Computed values

| compound | symmetry | system | theory | remark | result |
|---|---|---|---|---|---|
| the gas-phase oxidative addition Co(CO)2(NO) + CH4 → CoH(CH3)(CO)2(NO) | - | - | PW6B95-D3(BJ)//ωB97X-D3(BJ) | the same calculation in ωB97M-V missed its lab check on activation energies; spin-contaminated | ΔH‡ (298 K, singlet path, vs. separated reactants) 134.9 kJ/mol |
| ordered Hf0.5Zr0.5O2 | Cmmm, #65 | W_i | r2SCAN | - | nearest-neighbour W–O distance, charge state +6 1.88 Å; nearest-neighbour W–O distance, charge state +5 1.92 Å; nearest-neighbour W–O distance, charge state +2 2.08 Å; nearest-neighbour W–O distance, charge state +1 2.15 Å; nearest-neighbour W–O distance, charge state 0 2.15 Å; nearest-neighbour W–O distance, charge state -2 2.12 Å |
| amorphous mixed oxide of indium, gallium and zinc in the atomic proportions 1:2:1 | - | O atom (bonded to 2 In and 1 Ga at 1.81 to 2.12 Å), defect-free, quenched sample 1 | LAK on r²SCAN geometries | such values missed their lab check; a learned potential made the glass | ¹⁷O QCC (C_Q) 3.91 MHz |
| Ge | Fd-3m, #227 | O_i at the (111) ESF, charge 0, relative to its lowest site in the bulk | HSE06 on r²SCAN geometries (VASP) | not checked against measurements | relative energy of the site adjacent to 2 germanium atoms at a distance of 2.1 Å from the middle of the fault -0.044 eV; relative energy of the site adjacent to 2 germanium atoms at a distance of 3.3 Å from the middle of the fault -0.077 eV |
| rutile TiO2 | - | Fe_Ti, charge +1, spin 3/2, about C2v symmetry, nucleus: Ti with 6 O at 1.92 to 2.02 Å, 2.94 Å from the atom with the most spin, mean of 2 alike | HSE06 | this charge is never the stable one; the ground state is unsure | spin density integrated over the atom's Voronoi cell 0.002 electrons; l = 0 projected spin population in the atom's PAW sphere 0.002 electrons; atomic p spin population ρ_p (PAW sphere) 0.002 electrons |
| alpha-MoSi2 | - | Hf_Mo | RPBE | not checked against measurements | lowest principal elastic dipole moment (positive sign: defect expands the lattice) 7.2 eV; intermediate eigenvalue of the elastic dipole tensor (positive for lattice expansion) 7.2 eV; largest eigenvalue of the defect force-dipole tensor (positive when the defect expands the lattice) 14.2 eV |
| S at the Σ3 (110) twist grain boundary in bcc Mo | - | one solute atom per 0.84 nm² | PBEsol | only its sign in r2SCAN was checked against measurements | Rice-Wang embrittlement energy per solute atom, signed negative for embrittlers and positive for cohesion enhancers, solute not redistributed after cleavage -2.11 eV |
| organosilicate glass (SiCOH) with CH2 as a quarter of its bridges (modelled as Si32C16O48H32) | - | one CO2 molecule, at one cell's bottleneck, in a ring of 8 Si, 2 C and 6 O atoms, centred 2.06 Å from the nearest atom of the undisturbed glass, closest contact C to H 2.25 Å, at the transition state | r²SCAN+rVV10 | the glass is a bond-switching model | overall charge on the molecule by Bader partitioning -0.04 e; maximum bond length in the molecule 1.172 Å; largest single-atom displacement of the glass network 0.49 Å; glass strain energy 0.30 eV |